Simulation summary

Calculations on Li3Y2Co9O18 [C2/m, No. 12] with DFT (r2SCAN) yield an atomic volume of 9.7 Å3/atom.